Simulation summary

We ran r²SCAN and HSE06 on Ba2NbF8 (space group Cm) and found that its high-frequency relative permittivity is 2.45, its ε_ionic is 7.40, its optical index n is 1.57, its birefringence is 0.023, its normal-incidence reflectance below the band gap is 0.049 and its electronic polarisability is 13.2 Å³ per formula unit.

When Zn3SmP3 (space group No. 194) is calculated with DFT-r2SCAN (remark: has imaginary modes), the high-frequency relative permittivity is 12.4, the optical index n is 3.53, the birefringence is 0.050, the normal-incidence reflectance below the band gap is 0.312, the electronic polarisability is 26.1 Å³ per formula unit and the max. polar LO freq. is 359 cm^-1.